Computed values

Formula; System; Theory; Remark; Vacuum level shift relative to the unmodified surface, referenced to the electrostatic potential deep in the slab [eV]
restructured a-SiO2 with F after adsorption of 2.8 HF molecules per nm²; 1.45 nm² cell; HSE06//r²SCAN+rVV10; "a rebuilt layer, which a real surface needn't reach; one patch of a glass that a learned potential made"; -0.51
5.7 HCl/nm² adsorbed on hydroxylated monoclinic HfO2(001) with an initial bridging-OH coverage of 7.6 nm⁻²; 1.05 nm² cell; RPBE//r²SCAN+rVV10; a rebuilt layer, which a real surface needn't reach; 1.81